DFT results

[phonons alone in PBEsol, at 300 K] Rb2Zn2As2Br in No. 139: mean free path of electrons at 300 K = 10.3 nm
[DFT-r2SCAN] MgZnGe2As4 in No. 17: electronic permittivity by r2SCAN = 11.83
[r2SCAN, quasi-harmonic to first order] K2Ba2Mg7Ga4F24 in No. 227: mean linear thermal expansion at 300 K by r2SCAN = 21.3 10⁻⁶/K, mean Grüneisen parameter at 300 K by r2SCAN = 1.51, thermal pressure coefficient at 300 K by r2SCAN = 4.05 MPa/K
[DFT-r2SCAN] TlSr2LaHf2Zr2O12 in No. 1: formation energy = -3.4 eV per atom
[DFT-r2SCAN] Cs2TlCuGeTe4 in P212121: volume = 38 Å³ per atom
[DFT-r2SCAN] In6MoO12 in No. 148: largest acousto-optic figure of merit for longitudinal sound = 0.85 10⁻¹⁵ s³/kg, largest Brillouin figure n⁷p²/ρv = 70.2 10⁻⁹ m² s/kg, change of the mean refractive index with pressure = -2.02 10⁻³ per GPa, largest stress-optic coefficient = 6.04 per TPa
[DFT-r2SCAN] Cd2SeS in R3m: formation energy = -0.8 eV per atom
[Boltzmann equation in r2SCAN] TlInS2 in No. 166, temperature: 300: mean width of the phonons, as a share of their frequency, at 300 K by the Boltzmann equation in r2SCAN = 9.45 %